At the r²SCAN level, a •N≡Ga3 center near the interface of HfO2 on GaN(0001) (1.1 Å into the GaN from interface 2, the N face, (000-1), of GaN against HfO2, total charge +1, reaction: N-H + H on an anion → bare N + H2) (remark: one path at one site in one model; not checked against measurements) shows an energy of the initial state relative to the neutral dangling bond alone, H2 in the gas and a hole at the valence edge of GaN of -3.74 eV.